MoF2 on Si-terminated h-MoSi2(10-11) / rev-vdW-DF2 (remark: this method missed its lab check) / formation energy relative to Mo(s), HF(g) and H2(g): -1.50 eV
N-for-O substitution in amorphous Ga-Zn oxide with 1 Ga to every 1 Zn, n-type limit (E_F at the CBM), chemical potentials set by ½N2 and ½O2, original first shell of the O site: Ga at 1.91 Å, Zn at 1.98, 2.00 and 2.02 Å / HISS (remark: a learned potential made the glass; not checked against measurements, and a related check on crystals missed; a single hole may be bound too weakly; one site in one model) / defect formation energy, q = 0: 5.02 eV
CH2 adsorbed on Ir(111) precovered with 13.6 F per nm², 1.03 nm² cell / RPBE//rev-vdW-DF2 (remark: the same calculation in rev-vdW-DF2 missed its lab check on clean surfaces) / formation energy with CH4(g) and H2(g) as reference states: 1.31 eV
extra H atom at an interstitial site near the amorphous HfO2/amorphous InGa3Zn2O8 interface, within amorphous InGa3Zn2O8, 1.2 Å off interface 2, attached to 1 O in charge state q = +1, to 2 Zn in charge state q = -1, electron chemical potential at the VBM of a-InGa3Zn2O8, H2 molecules as reference / HSE06 (remark: one site in one model; not converged with the cell's size; not checked against measurements) / formation energy (q = -1): 3.65 eV
Co(CH3C(O)CHC(CH2)O)/CoSi2(111) (Si-terminated) / RPBE//rev-vdW-DF2 (remark: the same calculation in rev-vdW-DF2 missed its lab check) / formation energy referenced to solid Co and gas-phase CH4, H2O and H2: 6.24 eV
CH3NCH adsorbed on the N/Ti-terminated TiN(100) surface / rev-vdW-DF2 (remark: this method missed its lab check) / ΔE_f (vs. CH4(g), NH3(g), H2(g)): 2.51 eV
Rh(cod)Cp adsorbed on Rh(111), cod: 1,5-cyclooctadiene / optB88-vdW//rev-vdW-DF2 (remark: the same calculation in rev-vdW-DF2 missed its lab check) / formation energy (against Rh(cod)Cp(g)): -1.51 eV / formation energy relative to Rh(s), CH4(g) and H2(g): 12.42 eV
CHCHCCH/Mo(110) / r²SCAN+rVV10//rev-vdW-DF2 (remark: the same calculation in rev-vdW-DF2 missed its lab check) / formation energy with CH4(g) and H2(g) as reference states: 2.71 eV